Calculated properties

With DFT (r2SCAN), we obtain for Au₆PbRb₂ (P3̄m1, No. 164) a V/N of 24.6 A^3/atom.

Calculations on CCoN₂NiO (Pmn2₁, No. 31) with DFT (r2SCAN) yield an E(lowest non-altermagnetic order) − E(lowest altermagnetic order) of 53.9 meV per magnetic atom, an average altermagnetic spin splitting of 0.029 eV and a maximum altermagnetic spin splitting of 0.22 eV.

In the lab, TlCl (CsCl structure, Pm-3m) shows a smallest direct gap of 3.41 eV (4.2 K, X6+ to X6-). Calculations on thallium(I) chloride (TlCl) (Cmcm, No. 63) with hybrid DFT (HSE06) yield a calculated smallest direct gap of 3.06 eV.

Calculations on O₄ScU (P2₁/c, No. 14) with DFT (r2SCAN) yield a largest atomic magnetic moment of 0.88 μ_B, a volume magnetization μ_0M of 0.00 T and an E(lowest non-FM order) − E(FM) of -1 meV per magnetic atom.

With DFT (r2SCAN), we obtain for B₃ClH₁₂Sr₂ (Cmcm, No. 63) a heat of formation of -0.63 eV per atom.

With hybrid DFT (HSE06), we obtain for barium chloroplatinate (BaPtCl₆) (R3̄, No. 148) a calculated bandgap of 3.11 eV.

With DFT (r2SCAN), we obtain for HLuSiTi (P4/nmm, No. 129) a magnetic moment of 0.21 μ_B/atom.

Calculations on Ba2CrOsO6 (P63mc) with r²SCAN+U yield a calculated density of 7.53 g/cm³.

With hybrid DFT (HSE06), we obtain for Cs3Si2O3(OH)5 (Cm) a calculated bandgap of 5.60 eV.

Calculations on SScSeY (P6₃mc, No. 186) with DFT-PBE yield a calculated density of 4.88 g/cm³, a formation energy with respect to competing phases of -30 meV per atom, an atomisation energy per atom of 5.36 eV per atom and an electronic density of states at the Fermi level N(E_F) of 0.32 per eV per atom.

In the lab, ScVO4 (I41/amd) shows a density of 3600 kg/m³. With DFT (r2SCAN), we obtain for zircon-type ScVO4 (I41/amd) a calculated density of 3.78 g/cm³, a formation energy with respect to competing phases of -55 meV per atom and an atomisation energy per atom of 6.47 eV per atom.

With r²SCAN+U, we obtain for FeH₂O₄Sc (Cc, No. 9) a V/N of 8.9 A^3/atom.

With DFT (r2SCAN), we obtain for AgAu₂Gd₂ (I4mm, No. 107) a V/N of 22.4 A^3/atom.

With DFT (r2SCAN), we obtain for Lu2YHfN4 (P4/mmm) a calculated density of 10.68 g/cm³, a formation energy with respect to competing phases of -12 meV per atom, an atomisation energy per atom of 6.79 eV per atom and an electronic density of states at the Fermi level N(E_F) of 0.14 per eV per atom.

Calculations on Cs₂F₆Pb (P3̄m1, No. 164) with r²SCAN+rVV10 yield a calculated density of 5.67 g/cm³, a formation energy with respect to competing phases of -64 meV per atom and an atomisation energy per atom of 3.81 eV per atom.

Calculations on Na2Pd3S4 (Immm) with hybrid DFT (HSE06) yield a calculated bandgap of 1.60 eV.

Calculations on Be₄MgSe₄Te (P2₁, No. 4) with DD-RSH-CAM with spin-orbit coupling yield a calculated smallest vertical gap relative to the band gap E_g, both from DD-RSH-CAM of 0.15 eV.

With r²SCAN+rVV10, we obtain for AcNaO₆Tc₂ (Pmn2₁, No. 31) a largest atomic magnetic moment of 1.46 μ_B, a volume magnetization μ_0M of 0.00 T and an E(lowest non-FM order) − E(FM) of -361 meV per magnetic atom.

With HSE06 under pressure (with r²SCAN's cells and pressures), we obtain for LaNa₃O₃ (Pm3̄m, No. 221) a derivative of the minimum direct HSE06 bandgap with respect to ln V of 1.27 eV.

With DFT (r2SCAN), we obtain for Cr2AsP3 (Pm) a calculated density of 4.77 g/cm³, a formation energy with respect to competing phases of 36 meV per atom and an atomisation energy per atom of 3.70 eV per atom.

Calculations on cesium thorate (Cs₂ThO₃) (P6₃/mcm, No. 193) with DFT (r2SCAN) yield a calculated bandgap of 2.76 eV.

With DFT (r2SCAN), we obtain for Au₇PPd₂ (P6̄m2, No. 187) a calculated bandgap of 0.00 eV.

Calculations on Ba3Nb4O12 (I4/mmm) with DFT (r2SCAN) yield a calculated density of 6.10 g/cm³, a formation energy with respect to competing phases of 7 meV per atom, an atomisation energy per atom of 6.59 eV per atom and an electronic density of states at the Fermi level N(E_F) of 0.20 per eV per atom.

With DFT (r2SCAN), we obtain for CsFe₂KS₄ (P1̄, No. 2) a calculated bandgap of 1.29 eV.